Simulation summary

Sc5Ru4In in P4/mmm, (110) surface, 9.1 Å film; DFT-r2SCAN; density of states within about 0.2 eV of the Fermi energy: 0.716 states/eV per atom